Computed values

## Be1 C3 Mg1 Si2 (space group P63/mmc)
DD-r2SCANH results
calculated electronic band gap: 2.67 eV

## Bi15 Gd1 S1 Se16 Te15 (space group P1)
HSE results
calculated electronic band gap: 0.43 eV

## B2 Ga5 Gd1 Ge6 H8 Na8 O24 (space group P-4)
HSE results
calculated electronic band gap: 5.42 eV

## Ga2Mo3O12 (gallium molybdenum oxide) (space group P21/c)
r2SCAN+U results
calculated electronic band gap: 4.33 eV